{"formula": "monoclinic C2Nb3Si2V", "sg": "Pm, #6", "xc": "LDA (VWN)", "density of states within about 0.2 eV of the Fermi level [states/eV per atom]": 0.514}
{"formula": "tetragonal AgAuCuPd", "sg": "I-4m2, #119", "xc": "LDA (VWN)", "density of states within about 0.2 eV of the Fermi level [states/eV per atom]": 0.299, "mean Fermi velocity [10⁵ m/s]": 9.092}
{"formula": "monoclinic Al4NPSb2", "sg": "Pm, #6", "xc": "DFT-PBEsol", "density of states within about 0.2 eV of the Fermi level [states/eV per atom]": 0.152}
{"formula": "tetragonal AgInSn2", "sg": "P4/mmm, #123", "xc": "DFT (r2SCAN)", "density of states within about 0.2 eV of the Fermi level [states/eV per atom]": 0.402, "mean Fermi velocity [10⁵ m/s]": 9.729}
{"formula": "cubic Li3Zn", "sg": "Pm-3m, #221", "xc": "DFT (LDA)", "density of states within about 0.2 eV of the Fermi level [states/eV per atom]": 0.392, "mean Fermi velocity [10⁵ m/s]": 7.689}
{"formula": "MnZnSe2", "sg": "R-3m", "xc": "DFT (r2SCAN)", "remark": "not the ground state", "density of states within about 0.2 eV of the Fermi level [states/eV per atom]": 0.109, "spin polarisation near the Fermi level [%]": 99.94, "largest spin moment on one atom [μB]": 4.543}
{"formula": "trigonal C4NbSi2W", "sg": "P3m1, #156", "xc": "SCAN", "density of states within about 0.2 eV of the Fermi level [states/eV per atom]": 0.323}
{"formula": "NbCoGa2", "sg": "P4/mmm", "case": "-3% uniaxial strain along [100]", "xc": "r²SCAN+rVV10", "density of states within about 0.2 eV of the Fermi level [states/eV per atom]": 0.408, "mean Fermi velocity [10⁵ m/s]": 4.792, "spin polarisation near the Fermi level [%]": -0.32, "largest spin moment on one atom [μB]": 0.791}
{"formula": "rhombohedral F6PdSn", "sg": "R-3, #148", "case": "biaxially strained by +1.5% in the (0001) plane, cell otherwise fixed", "xc": "rSCAN", "density of states within about 0.2 eV of the Fermi level [states/eV per atom]": 0.850}
{"formula": "orthorhombic Ge2Hf", "sg": "Cmcm, #63", "case": "-2% uniaxial strain parallel to [001]", "xc": "HSE03+SOC", "density of states within about 0.2 eV of the Fermi level [states/eV per atom]": 0.255}
{"formula": "hexagonal N2TeZr2", "sg": "P63/mmc, #194", "case": "(0001)-plane biaxial strain: +2%", "xc": "DFT-PBEsol", "density of states within about 0.2 eV of the Fermi level [states/eV per atom]": 0.109, "energy relative to the unstrained cell [meV/atom]": 11.45, "mean in-plane stress, positive in tension [GPa]": 5.403}
{"formula": "cubic InOSc3", "sg": "Pm-3m, #221", "xc": "DFT-PBEsol", "density of states within about 0.2 eV of the Fermi level [states/eV per atom]": 0.636, "shear modulus (Hill average) [GPa]": 70.10, "Young's modulus (Hill average) [GPa]": 172.9, "elastic constant C11 [GPa]": 197.1, "elastic constant C12 [GPa]": 63.62, "elastic constant C44 [GPa]": 72.43}
{"formula": "trigonal S2Se3TeTi3", "sg": "P3m1, #156", "case": "strained +1.8% in shear between [11-20] and [1-100]", "xc": "hybrid DFT (HSE06)", "density of states within about 0.2 eV of the Fermi level [states/eV per atom]": 0.209}
{"formula": "orthorhombic CHfSiZr", "sg": "Pmn21, #31", "xc": "HSE12s", "density of states within about 0.2 eV of the Fermi level [states/eV per atom]": 0.374}
{"formula": "ScAuAg", "sg": "I4mm", "case": "-1% uniaxial strain along [110]", "xc": "DFT (LDA)", "density of states within about 0.2 eV of the Fermi level [states/eV per atom]": 0.358, "mean Fermi velocity [10⁵ m/s]": 5.507, "energy relative to the unstrained cell [meV/atom]": 1.215, "uniaxial stress, positive in tension [GPa]": -2.157}
{"formula": "orthorhombic CTi2Zr", "sg": "Cmmm, #65", "xc": "r²SCAN+rVV10+SOC", "density of states within about 0.2 eV of the Fermi level [states/eV per atom]": 0.773, "mean Fermi velocity [10⁵ m/s]": 3.032}
{"formula": "tetragonal AuInSn2", "sg": "P4/mmm, #123", "xc": "DFT-PBEsol", "remark": "doubtful", "density of states within about 0.2 eV of the Fermi level [states/eV per atom]": 0.441, "mean Fermi velocity [10⁵ m/s]": 8.236}
{"formula": "tetragonal Al4InPtY", "sg": "P4/mmm, #123", "xc": "r²SCAN+SOC", "density of states within about 0.2 eV of the Fermi level [states/eV per atom]": 0.355}
{"formula": "Ti2CoIr3", "sg": "R-3m", "xc": "PBEsol+SOC", "density of states within about 0.2 eV of the Fermi level [states/eV per atom]": 1.272}
{"formula": "tetragonal BeCd3N2O", "sg": "P4/mmm, #123", "case": "lattice parameters set to Ca3BeN2O values", "xc": "hybrid DFT (HSE06)", "density of states within about 0.2 eV of the Fermi level [states/eV per atom]": 0.070}
{"formula": "tetragonal In3SnZn2", "sg": "P4/mmm, #123", "xc": "vdW-DF-cx", "density of states within about 0.2 eV of the Fermi level [states/eV per atom]": 0.424}
{"formula": "CaIrPtSi2", "sg": "I-4m2", "xc": "HSE12", "density of states within about 0.2 eV of the Fermi level [states/eV per atom]": 0.196}
{"formula": "trigonal BiGa3P2", "sg": "P3m1, #156", "xc": "DFT (r2SCAN)", "density of states within about 0.2 eV of the Fermi level [states/eV per atom]": 0.096}
{"formula": "hexagonal AlHfTi6", "sg": "P-6m2, #187", "case": "(0001)-plane biaxial strain: +1%", "xc": "WC", "density of states within about 0.2 eV of the Fermi level [states/eV per atom]": 0.920, "energy relative to the unstrained cell [meV/atom]": 2.281, "mean in-plane stress, positive in tension [GPa]": 2.034}
{"formula": "rhombohedral CuO", "sg": "R3m, #160", "xc": "rVV10", "density of states within about 0.2 eV of the Fermi level [states/eV per atom]": 1.183}
{"formula": "CaHfIr", "sg": "P4/nmm", "xc": "DFT (LDA)", "density of states within about 0.2 eV of the Fermi level [states/eV per atom]": 1.033}
{"formula": "orthorhombic Ru2Ta", "sg": "Cmmm, #65", "xc": "AM05", "density of states within about 0.2 eV of the Fermi level [states/eV per atom]": 0.983}
{"formula": "rhombohedral ordered PbSi0.25Ge0.75", "sg": "R3m, #160", "case": "lattice parameters set to Sn4SiGe3 values", "xc": "HISS", "density of states within about 0.2 eV of the Fermi level [states/eV per atom]": 0.131}
{"formula": "rhombohedral GaNiSrZn", "sg": "R3m, #160", "case": "lattice parameters set to SrAgZnGa values", "xc": "BEEF-vdW", "density of states within about 0.2 eV of the Fermi level [states/eV per atom]": 0.664, "mean Fermi velocity [10⁵ m/s]": 4.084}
{"formula": "orthorhombic FePSe", "sg": "Pmn21, #31", "xc": "PBEsol+SOC", "density of states within about 0.2 eV of the Fermi level [states/eV per atom]": 0.490, "largest spin moment on one atom [μB]": 0.752, "largest orbital moment on one atom, in size [μB]": 0.020}
{"formula": "trigonal C3Ti5V", "sg": "P31m, #157", "xc": "HSEsol", "density of states within about 0.2 eV of the Fermi level [states/eV per atom]": 0.641}
{"formula": "orthorhombic InMgSc2", "sg": "Cmcm, #63", "xc": "optB88-vdW", "density of states within about 0.2 eV of the Fermi level [states/eV per atom]": 0.809}